Simulation summary

hexagonal germanium dioxide, F_O, net spin 0 μB at charge +1 and 1 μB at charge 0 | DD-r²SCAN (remark: one charge is never the lowest (negative U); such values missed their lab check) | relaxation energy in charge state +1, from the equilibrium geometry of charge state 0 2.73 eV
theta-alumina, Hᵢ, net spin 0 μB at charge +1 and 1 μB at charge 0 | HSE06 (remark: one charge is never the lowest (negative U); from an extrapolated curve; such values missed their lab check) | relaxation energy in charge state 0, from the equilibrium geometry of charge state +1 2.82 eV | Huang-Rhys parameter for charge state 0, from the relaxed geometry of charge state +1 37
ordered Hf₀.₅Zr₀.₅O₂ (Pc), S_O, on the O site with 2 Hf + 1 Zr neighbours at a mean 2.11 Å, net spin 1 μB at charge +1 and 0 μB at charge 0 | r2SCAN (remark: one charge is never the lowest (negative U); such values missed their lab check) | relaxation energy in charge state +1, from the equilibrium geometry of charge state 0 0.78 eV | Huang-Rhys parameter for charge state +1, from the relaxed geometry of charge state 0 22 | effective vibrational energy ħΩ of the charge +1 state along the +1/0 configuration coordinate 27 meV | relaxation energy in charge state 0, from the equilibrium geometry of charge state +1 0.91 eV | Huang-Rhys parameter for charge state 0, from the relaxed geometry of charge state +1 25 | effective vibrational energy ħΩ of the charge 0 state along the +1/0 configuration coordinate 28 meV
polar orthorhombic hafnium oxide (Pca2₁), W_Hf, net spin 1 μB at charge +1 and 2 μB at charge 0 | HISS (remark: such values missed their lab check) | relaxation energy in charge state +1, from the equilibrium geometry of charge state 0 1.02 eV | Huang-Rhys parameter for charge state +1, from the relaxed geometry of charge state 0 19 | effective vibrational energy ħΩ of the charge +1 state along the +1/0 configuration coordinate 49 meV | relaxation energy in charge state 0, from the equilibrium geometry of charge state +1 1.04 eV | Huang-Rhys parameter for charge state 0, from the relaxed geometry of charge state +1 19 | effective vibrational energy ħΩ of the charge 0 state along the +1/0 configuration coordinate 47 meV
hexagonal lanthanum oxide, N_O, net spin 1 μB at charge 0 and 0 μB at charge -1 | r2SCAN (remark: such values missed their lab check) | relaxation energy in charge state 0, from the equilibrium geometry of charge state -1 0.79 eV | Huang-Rhys parameter for charge state 0, from the relaxed geometry of charge state -1 25 | effective vibrational energy ħΩ of the charge 0 state along the 0/-1 configuration coordinate 24 meV | relaxation energy in charge state -1, from the equilibrium geometry of charge state 0 0.82 eV | Huang-Rhys parameter for charge state -1, from the relaxed geometry of charge state 0 26 | effective vibrational energy ħΩ of the charge -1 state along the 0/-1 configuration coordinate 25 meV
diamond-cubic Ge (Fd-3m), Bi on Ge's site next to S on Ge's site, net spin 0 μB at charge +1 and 1 μB at charge 0 | DD-r²SCAN (remark: it has rearranged away from the named sites; one charge is never the lowest (negative U); such values missed their lab check) | relaxation energy in charge state +1, from the equilibrium geometry of charge state 0 0.28 eV | Huang-Rhys parameter for charge state +1, from the relaxed geometry of charge state 0 19 | effective vibrational energy ħΩ of the charge +1 state along the +1/0 configuration coordinate 14 meV | effective vibrational energy ħΩ of the charge 0 state along the +1/0 configuration coordinate 9 meV | PL FWHM (0 K, hole capture, initial charge 0) 0.16 eV
C (Fd-3m), Al on C's site next to interstitial H, net spin 0 μB at charge 0 and 1 μB at charge -1 | r2SCAN (remark: the pair isn't bound at some charges; such values missed their lab check) | relaxation energy in charge state 0, from the equilibrium geometry of charge state -1 1.63 eV
zircon-type hafnium silicate, N_O, net spin 1 μB at charge +2 and 0 μB at charge +1, in a metastable form at charge +2 | HSE06 (remark: one charge is never the lowest (negative U); the same atoms are lower as another defect; the spin is unsure; such values missed their lab check) | relaxation energy in charge state +2, from the equilibrium geometry of charge state +1 1.30 eV | Huang-Rhys parameter for charge state +2, from the relaxed geometry of charge state +1 30 | effective vibrational energy ħΩ of the charge +2 state along the +2/+1 configuration coordinate 37 meV | relaxation energy in charge state +1, from the equilibrium geometry of charge state +2 1.47 eV | Huang-Rhys parameter for charge state +1, from the relaxed geometry of charge state +2 32 | effective vibrational energy ħΩ of the charge +1 state along the +2/+1 configuration coordinate 41 meV
rutile titanium dioxide (P4₂/mnm), Au_Ti, net spin 1 μB at charge 0 and 0 μB at charge -1, in a metastable form at charge 0 and -1 | r2SCAN (remark: one charge is never the lowest (negative U); depends on the cell's size; a lower state was found; such values missed their lab check) | relaxation energy in charge state 0, from the equilibrium geometry of charge state -1 0.72 eV | Huang-Rhys parameter for charge state 0, from the relaxed geometry of charge state -1 11 | effective vibrational energy ħΩ of the charge 0 state along the 0/-1 configuration coordinate 58 meV | relaxation energy in charge state -1, from the equilibrium geometry of charge state 0 0.66 eV | Huang-Rhys parameter for charge state -1, from the relaxed geometry of charge state 0 9.7 | effective vibrational energy ħΩ of the charge -1 state along the 0/-1 configuration coordinate 57 meV
low quartz (silica), V_O–C_Si complex, net spin 0 μB at charge -2 and 1 μB at charge -3, in a metastable form at charge -2 | DD-r²SCAN (remark: it has rearranged away from the named sites; an unsure charge correction; such values missed their lab check) | relaxation energy in charge state -2, from the equilibrium geometry of charge state -3 2.74 eV
cubic indium oxide, C_O, net spin 0 μB at charge +6 and 1 μB at charge +5 | DD-r²SCAN (remark: it has rearranged away from the named sites; one charge is never the lowest (negative U); an unsure charge correction; such values missed their lab check) | relaxation energy in charge state +6, from the equilibrium geometry of charge state +5 0.84 eV | Huang-Rhys parameter for charge state +6, from the relaxed geometry of charge state +5 32 | effective vibrational energy ħΩ of the charge +6 state along the +6/+5 configuration coordinate 22 meV | effective vibrational energy ħΩ of the charge +5 state along the +6/+5 configuration coordinate 18 meV
wurtzite gallium nitride, Ca_Ga–Be_Ga complex, net spin 0 μB at charge 0 and 1 μB at charge -1 | DD-r²SCAN (remark: from an extrapolated curve; such values missed their lab check) | relaxation energy in charge state 0, from the equilibrium geometry of charge state -1 1.43 eV | relaxation energy in charge state -1, from the equilibrium geometry of charge state 0 3.70 eV
4H-SiC (P63mc), C on Si's site next to a vacancy of Si, on the hexagonal site of Si and the quasi-cubic site of Si, net spin 0 μB at charge 0 and 1 μB at charge -1, in a metastable form at charge -1 | HSE06 (remark: the spin is unsure; may be a broken-symmetry spin state; such values missed their lab check) | relaxation energy in charge state 0, from the equilibrium geometry of charge state -1 0.33 eV | Huang-Rhys parameter for charge state 0, from the relaxed geometry of charge state -1 5.2 | effective vibrational energy ħΩ of the charge 0 state along the 0/-1 configuration coordinate 55 meV | relaxation energy in charge state -1, from the equilibrium geometry of charge state 0 0.29 eV | Huang-Rhys parameter for charge state -1, from the relaxed geometry of charge state 0 4.7 | effective vibrational energy ħΩ of the charge -1 state along the 0/-1 configuration coordinate 52 meV
rutile tin dioxide, Mg_Sn, net spin 1 μB at charge -1 and 0 μB at charge -2 | HISS (remark: such values missed their lab check) | relaxation energy in charge state -1, from the equilibrium geometry of charge state -2 1.37 eV | Huang-Rhys parameter for charge state -1, from the relaxed geometry of charge state -2 41 | effective vibrational energy ħΩ of the charge -1 state along the -1/-2 configuration coordinate 29 meV | relaxation energy in charge state -2, from the equilibrium geometry of charge state -1 1.45 eV | Huang-Rhys parameter for charge state -2, from the relaxed geometry of charge state -1 39 | effective vibrational energy ħΩ of the charge -2 state along the -1/-2 configuration coordinate 33 meV
monoclinic zirconia, Cᵢ, net spin 1 μB at charge -3 and 0 μB at charge -4, in a metastable form at charge -3 | HSE06 (remark: one charge is never the lowest (negative U); the same atoms are lower as another defect; such values missed their lab check) | relaxation energy in charge state -3, from the equilibrium geometry of charge state -4 1.29 eV | Huang-Rhys parameter for charge state -3, from the relaxed geometry of charge state -4 53 | effective vibrational energy ħΩ of the charge -3 state along the -3/-4 configuration coordinate 20 meV | relaxation energy in charge state -4, from the equilibrium geometry of charge state -3 1.34 eV | Huang-Rhys parameter for charge state -4, from the relaxed geometry of charge state -3 49 | effective vibrational energy ħΩ of the charge -4 state along the -3/-4 configuration coordinate 23 meV
wurtzite aluminum nitride (P6₃mc), V_N–Si_Al complex, net spin 1 μB at charge +1 and 0 μB at charge 0 | HISS (remark: such values missed their lab check) | relaxation energy in charge state +1, from the equilibrium geometry of charge state 0 0.85 eV | Huang-Rhys parameter for charge state +1, from the relaxed geometry of charge state 0 14 | effective vibrational energy ħΩ of the charge +1 state along the +1/0 configuration coordinate 52 meV | relaxation energy in charge state 0, from the equilibrium geometry of charge state +1 0.82 eV | Huang-Rhys parameter for charge state 0, from the relaxed geometry of charge state +1 13 | effective vibrational energy ħΩ of the charge 0 state along the +1/0 configuration coordinate 53 meV
zinc-blende gallium arsenide (F-43m), V_As–C_As complex, net spin 1 μB at charge +1 and 0 μB at charge 0 | HSE06 (remark: one charge is never the lowest (negative U); such values missed their lab check) | relaxation energy in charge state 0, from the equilibrium geometry of charge state +1 0.70 eV
diamond cubic Si (Fd-3m), Zn on Si's site next to Zn on Si's site, net spin 2 μB at charge 0 and 1 μB at charge -1 | DD-r²SCAN (remark: the spin is unsure; such values missed their lab check) | relaxation energy in charge state 0, from the equilibrium geometry of charge state -1 0.05 eV | Huang-Rhys parameter for charge state 0, from the relaxed geometry of charge state -1 2.3 | effective vibrational energy ħΩ of the charge 0 state along the 0/-1 configuration coordinate 22 meV | relaxation energy in charge state -1, from the equilibrium geometry of charge state 0 0.05 eV | Huang-Rhys parameter for charge state -1, from the relaxed geometry of charge state 0 2.2 | effective vibrational energy ħΩ of the charge -1 state along the 0/-1 configuration coordinate 22 meV
beta-silicon nitride, V_N–B_Si complex, on the N site with 3 Si neighbours at a mean 1.73 Å, net spin 1 μB at charge -1 and 0 μB at charge -2 | r2SCAN (remark: one charge is never the lowest (negative U); the pair isn't bound at some charges; such values missed their lab check) | relaxation energy in charge state -1, from the equilibrium geometry of charge state -2 1.84 eV | relaxation energy in charge state -2, from the equilibrium geometry of charge state -1 1.79 eV
wurtzite beryllium oxide (P6₃mc), F_O, net spin 0 μB at charge -1 and 1 μB at charge -2 | r2SCAN (remark: one charge is never the lowest (negative U); one charge would lose its carrier to a band; such values missed their lab check) | relaxation energy in charge state -1, from the equilibrium geometry of charge state -2 1.89 eV | Huang-Rhys parameter for charge state -1, from the relaxed geometry of charge state -2 25 | effective vibrational energy ħΩ of the charge -1 state along the -1/-2 configuration coordinate 68 meV | effective vibrational energy ħΩ of the charge -2 state along the -1/-2 configuration coordinate 63 meV | PL FWHM (0 K, hole capture, initial charge -2) 0.85 eV
tungstenite (tungsten disulfide) (P6₃/mmc), Cr_W | HSE06 (remark: unreliable, as a larger cell changes the relaxation energy greatly; this method missed its lab check on levels) | Franck–Condon shift for hole capture at charge -1 0.14 eV
tetragonal SrTiO3 (I4/mcm), vanadium (V, which isn't a vacancy) on Ti's site, net spin 1 μB at charge 0 and 2 μB at charge -1 | DD-r²SCAN (remark: depends on the cell's size; may include a distortion of the host itself; such values missed their lab check) | relaxation energy in charge state 0, from the equilibrium geometry of charge state -1 1.05 eV | Huang-Rhys parameter for charge state 0, from the relaxed geometry of charge state -1 21 | effective vibrational energy ħΩ of the charge 0 state along the 0/-1 configuration coordinate 41 meV | relaxation energy in charge state -1, from the equilibrium geometry of charge state 0 1.08 eV | Huang-Rhys parameter for charge state -1, from the relaxed geometry of charge state 0 22 | effective vibrational energy ħΩ of the charge -1 state along the 0/-1 configuration coordinate 42 meV
rhombohedral lanthanum aluminate (R-3c), V_Al, net spin 3 μB at charge +2 and 2 μB at charge +1 | DD-r²SCAN (remark: the same atoms are lower as another defect; the spin is unsure; from an extrapolated curve; such values missed their lab check) | relaxation energy in charge state +2, from the equilibrium geometry of charge state +1 1.23 eV | Huang-Rhys parameter for charge state +2, from the relaxed geometry of charge state +1 41
rock-salt magnesium oxide, Os_Mg, net spin 2 μB at charge +2 and 1 μB at charge +1 | HSE06 (remark: such values missed their lab check) | relaxation energy in charge state +2, from the equilibrium geometry of charge state +1 1.16 eV | Huang-Rhys parameter for charge state +2, from the relaxed geometry of charge state +1 14 | effective vibrational energy ħΩ of the charge +2 state along the +2/+1 configuration coordinate 78 meV | relaxation energy in charge state +1, from the equilibrium geometry of charge state +2 1.18 eV | Huang-Rhys parameter for charge state +1, from the relaxed geometry of charge state +2 15 | effective vibrational energy ħΩ of the charge +1 state along the +2/+1 configuration coordinate 76 meV